formula; space group; theory; result
Hf4MoIr3; Im-3m; r2SCAN; volume 17.4 Å³/atom
Fe5Ga3; Cmmm, orthorhombic; r2SCAN; calculated band gap 0.00 eV
Sr2GdCu3O7; Pmmm, orthorhombic; r²SCAN+U; "density 6.41 g/cm³; energy above competing phases 34 meV/atom; states at Fermi level 0.18 per eV per atom"
Ba2Cu6P3; P-62m; r²SCAN+rVV10; net magnetic moment 0.00 μB/atom